Q: What does PBEsol give for the band of the Si-O stretch of OH bonded to Si (mixed with the bend of OH bonded to Si; motion of the slab's own bonds; 5 modes per cell) at the reacting site before the step O-H* + Hf(OEt)4 → O-Hf(OEt)3* + EtOH on Q³ α-cristobalite SiO2(101) surface (4.9 SiOH nm⁻²) (lateral cell size 1.6 nm²) (remark: not checked against measurements)?
A: The IIR per cell (E ⊥ surface) is 300 km/mol.

Q: What does PBEsol give for the band of the bend of SiH bonded to three Si (6 modes per cell) beside the reacting site before the step SiHCl3(g) → SiCl3* + H* (at two bonded surface atoms (bare Si and bare Si)) on Si(110) with adsorbed H covering the rest of the surface (lateral cell size 1.3 nm²) (remark: not checked against measurements; rough, from few k-points)?
A: The integrated IR absorption intensity per cell, summed over both in-plane polarisations is 1600 km/mol.

Q: What does PBEsol give for the band of the rock of NH2 bonded to Si (one mode per cell) at the reacting site before the step N-H* + N-HfCl3* → (N)2HfCl2* + HCl (earlier: HfCl4 binds at N-H and loses Cl as HCl) on β-Si3N4(0001) surface terminated with 6.0 NH2 and 6.0 NH per nm² (lateral cell size 1.5 nm²) (remark: not checked against measurements; less sure, as it couples to atoms that were held; rough, from few k-points)?
A: The integrated IR absorption intensity per cell, summed over both in-plane polarisations is 280 km/mol.